Computed values

## ordered Al0.25Ga0.75N in P3m1
r2SCAN meta-GGA results
remark: doubtful: it includes the strain energy of another functional's geometry
energy of mixing from AlN and GaN in the P63mc structure: 7.032 meV/atom

## Al3GaN4 in P3m1
PET-OMat-S (machine-learned potential) results
remark: doubtful: the cell and its end members may not have kept one structure
energy of mixing from AlN and GaN in the P63mc structure: 5.374 meV/atom